DFT results

NbW4Mo5 (space group No. 123); MACE-MPA-0 (machine-learned potential); bulk modulus B: 326 GPa
MgSn5Se6 (space group C2/m); DFT-HSE06; formation enthalpy: -0.54 eV atom⁻¹